crystal	case	method	remark	electron affinity (EA) [eV]
MnCl2	nanosheet	revPBE	not the ground state	4.21
ordered W0.5Mo0.5SSe	nanosheet, both in-plane lattice constants changed by +2.25%	PW91	-	4.33
PbCl2	nanosheet	PW91	-	4.41
ordered MoSe0.5S1.5	nanosheet, ε_xx = +1.6%, other strain components zero, x ∥ shortest lattice vector	HSE06@PBE	-	3.72
InS	sheet, +1.5% biaxial strain in its plane	HSE06@PBE	-	4.34
ordered In0.5Ga0.5S0.5Se0.5	nanosheet, uniaxial ΔL/L_0 = +2.4% along the in-plane direction orthogonal to a shortest lattice vector	DFT (PBE)	doubtful	4.81
Cu2WS4	nanosheet, uniaxial ΔL/L_0 = +1% along the in-plane direction orthogonal to a shortest lattice vector	HSE06 hybrid DFT	-	3.91
SnS2	sheet	HSE06@PBE	-	5.03